First-principles data

compound & space group & system & functional & remark & result \\
\hline
amorphous-phase Si3N4 & - & one H2 molecule, bottleneck geometry for a single cell: centre to nearest atom of the empty glass 1.76 Å, shortest guest–glass separation H···N 1.89 Å & rev-vdW-DF2 on r²SCAN+rVV10 geometries & not checked against measurements; a learned potential made the glass; for the intact gas, which may also react with the glass; the gas reacts beyond the saddle & bottleneck energy of the easiest permeation path through the glass, relative to the permeant in vacuum 2.72 eV; percolation barrier for diffusion through the glass, measured from the deepest site 2.67 eV \\
metal-ferroelectric-metal stack of (001)-oriented P4mm PbTiO3 and Pt(001) electrodes at zero bias & - & 17 cation planes thick, ending in PbO, fcc Pt strained to fit the film, abrupt single-domain model, with Ca in place of all the outermost cations at its top interface, polarized toward the top interface & LDA on r²SCAN+rVV10 geometries & the same calculation in HSE06 missed its lab check; carriers spilled into the film in r2SCAN+rVV10, so barriers and fields reflect a pinned band edge, not the interface & n-type SBH (polarization away from the interface) 0.84 eV; φBn at the interface where P points from the film into the electrode -0.37 eV; hole Schottky barrier height with polarization pointing away from the interface 0.71 eV; Φp (P pointing toward the interface) 1.91 eV \\
HfO2, polar orthorhombic phase (Pca21) & - & epitaxially strained to the (111) plane of the polar phase at +2% biaxial strain, in its own lowest-energy orientation & r²SCAN+rVV10 & not checked against measurements & total energy difference with respect to the Pca2_1 ferroelectric film 0.0 meV per formula unit \\
hydrolytic cleavage of the silicon–carbon bond in Si(OH)3-CH2SiH3 (a molecular model for SiC or SiCO) by liquid water & - & no further explicit waters, etchant at 1 mol/L, direct path with no adduct & ωB97M-V/C-PCM//B3LYP-D4 & this method missed its lab check; the change with temperature is unreliable & decadic logarithm of the Eyring–Polanyi rate per bond in s⁻¹ at 80 °C in neat water -18.4; decadic logarithm of the Eyring–Polanyi rate per bond in s⁻¹ at 160 °C in neat water -13.6 \\
wurtzite cadmium(II) selenide & P6_3mc, #186 & B_Cd, chemical potentials referenced to the elemental phases & r²SCAN+rVV10 with HSE06 band edges & not checked against measurements & defect formation energy with EF halfway between the VBM and CBM 2.14 eV; energetically most favorable charge state, Fermi level halfway between VBM and CBM 1 e \\
a-Al2O3 with F coverage of 7.2 nm⁻² & - & surface Al atom (bonded to 4 O and F, and to O of the adsorbate; 1.7 Å below the adsorbate-free surface's top heavy atom) beside intact adsorbed acetic acid, surface coverage 0.90 nm⁻² & HSE06 ΔSCF on r²SCAN+rVV10 geometries & its lab check passed, but had no case like this; one small patch, and a learned potential made the glass; the surface is metastable, as it has a lower form; its calibration, in a metal, may not carry over & Al 2p3/2 BE (vs. E_vac of the adsorbate-free surface, one-point calibration to experiment) 81.89 eV \\
uncovered (110) surface of TiO2 in the rutile structure & - & reaction Ti(HCOO)3* + HCOOH(g) → Ti(HCOO)4* + H* (on O) at a top Ti atom (originally bonded to 5 O), surface area of 1.15 nm² per cell & rev-vdW-DF2//r²SCAN+rVV10 & not checked against measurements; a state may be metastable; sensitive to the slab's thickness & energy of reaction for ligand uptake -0.74 eV \\
reaction Ru(CH3)Cp(CO)2* + H* → RuCp(CO)2* + CH4* on Ru(0001) & - & - & r²SCAN+rVV10//rev-vdW-DF2 & the same calculation in rev-vdW-DF2 missed its lab check; the path may rise further; only an estimate, as no saddle converged & activation energy relative to the separately adsorbed reactants 1.38 eV \\
α-cristobalite SiO2(101) with 4.9 single Si-OH groups per nm² & - & reaction O-VOCl2* + H2O → O-VOCl(OH)* + HCl (co-reactant's ligand exchange; following O-H* + VOCl3 → O-VOCl2* + HCl; the grafted V is bonded to one O of the surface), A = 1.63 nm² per surface cell & rev-vdW-DF2//r²SCAN+rVV10 & r2SCAN+rVV10 missed its lab check on barriers & activation energy with respect to the adsorbed reactant 0.74 eV; apparent barrier referenced to separated reactants 0.07 eV; reverse activation barrier measured from the adsorbed final state 0.33 eV; overall energy barrier including desorption (largest rise from any state to a later one) 0.86 eV \\
thermal ALD TiAl film deposited on the Al-terminated (110) face of gamma-TiAl by pulsing Ti(CH3CH(CH3)O)4 first, AlCl3 second and H2 third & - & doses: 10 Pa for 2 s then 100 Pa for 10 s then 100 Pa for 10 s, with 5 s purges & a mean-field microkinetic model on r²SCAN+rVV10//rev-vdW-DF2 (worse than guessing on published processes) & this model missed its lab check; the model has no sink for the precursor's carbon, so any that stays limits growth; saturation is unsure, as dense layers rebuild the surface; the slab's lower magnetic state isn't used; no growth of TiAl, with solid TiC favoured; that may be false, as this functional puts deposition too far uphill; not yet steady & net Al atom uptake per ALD cycle at 200 °C 0.00 atoms/nm²; net Ti atom uptake per ALD cycle at 200 °C 0.00 atoms/nm² \\
monoclinic indium gallium zinc oxide & P2/m, #10 & (v_Ga–Si_Ga) defect complex, C1-symmetry configuration with q = -2, row-wise Ga–Zn order & r²SCAN & - & average Si–O bond length over 2 bonds to the defect Si 1.626 Å; total spin magnetic moment 0 μB \\
the gas-phase reaction BH2(OEt) → BH2(OH) + C2H4 & - & - & CCSD(T)//PBE0-D3(BJ) & not checked against measurements & ΔH(298 K) of reaction 59.0 kJ mol⁻¹ \\
SiH3* on Mo(111) & - & in-plane cell area 1.2 nm² & r²SCAN+rVV10//rev-vdW-DF2 & - & average formation energy per adsorbate with respect to SiH4 and H2 gases, 0.8 adsorbates/nm² -2.98 eV; average formation energy per adsorbate with respect to SiH4 and H2 gases, 5.0 adsorbates/nm² -3.29 eV; average formation energy per adsorbate with respect to SiH4 and H2 gases, 5.8 adsorbates/nm² -3.31 eV \\
reaction SiI* + H* → HI* + Si* on Ni/Si-terminated NiSi(010) (axes b < a < c) & - & - & rev-vdW-DF2 & not checked against measurements & surface reaction energy ΔE, each adsorbate in its own cell 1.43 eV \\
AlMe3 adsorbed on bare β-Mo2N(001) & - & molecular adsorption, coverage 0.69 nm⁻² & vdW-DF2 & the same calculation in r2SCAN+rVV10 missed its lab check; counts from the monomer, though the vapour can be largely dimers; the surface is metastable, as it has a lower form & E_slab+ads − E_slab − E_ads,free -1.26 eV \\
C5H5* → cyclo[CCHCHCHCH]* + H* on Co/Si-terminated CoSi2(110) & - & - & harmonic transition-state theory on RPBE//rev-vdW-DF2 & - & log10 kf(200 °C) in s⁻¹ 0.5; log10 kf(300 °C) in s⁻¹ 2.8; log10 kf(400 °C) in s⁻¹ 4.5; log10 kb (s⁻¹ per site, unit coverages) at 300 °C 3.5 \\
adsorbed C2H2 on Sc–Si-terminated ScSi(010) (lattice constants ordered c < a < b) & - & - & r²SCAN+rVV10//rev-vdW-DF2 & the same calculation in rev-vdW-DF2 missed its lab check on binding energies; the program warned about an electronic state & harmonic Gibbs free energy of adsorption at 10 Pa and 200 °C -0.96 eV; harmonic Gibbs free energy of adsorption at 10 Pa and 300 °C -0.70 eV; harmonic Gibbs free energy of adsorption at 10 Pa and 400 °C -0.44 eV \\
electron-impact ion-pair formation from gas-phase SbOCl3 giving rearranged SbOCl2⁺ and Cl⁻ & - & - & PBE0-D3(BJ)//ωB97X-D3(BJ) & not checked against measurements & thermodynamic energy threshold E_thr at 0 K 8.39 eV \\
Mo in place of one Al atom 2.2 Å below the Al/Rh-terminated RhAl(110) surface & - & - & r²SCAN+rVV10 on rescaled rev-vdW-DF2 geometries & the same calculation in rev-vdW-DF2 missed its lab check on pure metals & substitutional energy of Mo at the Al site (μ_Mo and μ_Al from the pure solids) 3.06 eV; E_seg (vs. equivalent site 4.3 Å deep, negative when this site is preferred) -0.68 eV \\
one excess La atom in organosilicate low-k dielectric (SiCOH) with 1/4 of bridges as CH2 & - & total cell charge 0, mean over cells of the lowest-energy site & r²SCAN & not checked against measurements; the glass is a bond-switching model & heat of solution relative to bulk La 1.10 eV; solution energy relative to a free La atom -2.83 eV \\
gas-phase ion-pair formation e⁻ + Te(tBu) → Te⁻ + tBu⁺ + e⁻ & - & - & ωB97M-V//ωB97X-D3(BJ) & not checked against measurements & thermodynamic energy threshold E_thr at 0 K 6.69 eV \\
gas-phase dissociation AlH2Ph → AlH2 + Ph & - & - & r²SCAN-D4//ωB97X-D3(BJ) & not checked against measurements & BDE(0 K) 3.66 eV \\
OSG (SiCOH) with one methyl group per three Si atoms (modeled as Si30C10O55H30) & - & reaction Si-CH3 + H2 → Si-H + CH4 of one molecule with one Si-CH3 bond, scissile bond of 1.84 Å chosen to give a low-energy transition structure, attacked Si center bearing 3 O and 1 C, departing C bearing 3 H and 1 Si, angled 109°, 110° and 115° from that bond & r²SCAN on r²SCAN+rVV10 geometries & barely checked against measurements; the glass is a bond-switching model; other bonds change too; probably about 0.2 eV too low, to judge by coupled cluster on molecules & saddle-point energy (isolated molecule + pristine glass taken as zero) 2.94 eV; transition-state energy above the molecule's lowest state beside the bond 2.95 eV \\
hydrogen-terminated Si(001)-2×1 surface & - & reaction Si3H8(g) + H* → SiH3* + Si2H6(g) (exchange with a surface group; the molecule's Si atom gives one of its own H atoms to the leaving group, and takes the surface's) at a surface Si atom, A = 2.36 nm² per surface cell & ωB97M-V//r²SCAN+rVV10 with a CCSD(T) cluster correction & not checked against measurements & E_ads of the unreacted molecule (negative = bound) -0.58 eV; energy change on going from the separated reactants to the separated products -0.27 eV; E(adsorbed products) − E(separated reactants), before desorption -0.64 eV; desorption energy of the gaseous product 0.36 eV \\
binding of the C5H7O2⁻ anion to [Pd(H2O)4]²⁺ yielding [Pd(C5H7O2)(H2O)2]⁺ + 2 H2O in water & - & ligand, in any protonation state: acetylacetonate & ωB97M-V/SMD//B3LYP-D4 with 12 explicit outer waters & this method missed its lab check; the method's mean absolute error on like measurements is 1.8 log units; a structure keeps a stray imaginary mode & log10 of the complex formation constant at 25 °C 14.6; standard Gibbs free energy of reaction at 25 °C -83.1 kJ mol⁻¹ \\
an extra Co atom in amorphous InGaZnO4 & - & charge +2, Fermi level at mid-gap, mean over cells' lowest sites & PBEsol on r²SCAN geometries & not checked against measurements; a learned potential made the glass; an electronic state is unsure & heat of solution relative to bulk Co -0.84 eV; solution energy relative to a free Co atom -6.66 eV \\
monoclinic HfO2(001) on amorphous SiO2 & - & O vacancy with added 2 H (charge +2; 0.9 Å into the monoclinic HfO2 from the interface; nearest its centre are H at 1.0 Å, O at 1.8 Å and Hf at 1.9 Å) in a stack & PBEsol on HSE06 geometries & atoms' shifts narrowly missed their lab check; one small model of the interface & initial-state O 1s BE shift due to the defect for the atom with the highest of 3 distinct values 3.0 Å from its center 0.90 eV; defect-induced initial-state O 1s CLS of a single atom at 3.4 Å from the centre of the defect 0.94 eV; defect-induced initial-state Hf 4f CLS of a single atom at 3.4 Å from the centre of the defect 0.51 eV; defect-induced initial-state O 1s binding-energy shift for one atom 3.5 Å from the defect center (lower-valued of 2 site types at that distance) 0.48 eV; initial-state contribution to the defect-induced O 1s binding-energy shift ΔEB of an individual atom 3.5 Å from the defect center (algebraically higher of 2 distinct shifts at that distance) 0.58 eV; defect-induced initial-state O 1s CLS of a single atom at 3.6 Å from the centre of the defect 0.57 eV \\
gas-phase dissociative electron attachment e⁻ + SiMeCl → SiMe + Cl⁻ & - & - & CCSD(T)//ωB97X-D3(BJ) & not checked against measurements & thermodynamic energy threshold E_thr at 0 K 0.98 eV \\
Zr(NMe2)4 adsorbed on bare Rh(111) & - & molecular adsorption, coverage 1.01 nm⁻² & r²SCAN+rVV10 & this method missed its lab check & E_slab+ads − E_slab − E_ads,free -4.21 eV \\
gas-phase dissociative ionization e⁻ + Mo(PMe3)2 → Mo(PMe3)⁺ + PMe3 + 2 e⁻ & - & - & ωB97M-V//ωB97X-D3(BJ) & not checked against measurements & thermodynamic energy threshold E_thr at 0 K 5.95 eV \\
reaction Ru(Cp)* + H* → Ru* + CpH* on Al-terminated RuAl(100) & - & - & RPBE//rev-vdW-DF2 & the path may rise further; only an estimate, as no saddle converged & activation energy relative to the separately adsorbed reactants 2.51 eV \\
supported Ag_6 cluster on bare TiN(111), Ti-terminated & - & adsorbed without reacting with the surface & GGA-PBEsol & the same calculation in r2SCAN+rVV10 missed its lab check; a larger cell may hold a lower, longer shape; the slab's magnetism may be an artefact & energy of the heaped or upright form less the flat-lying form 1.19 eV \\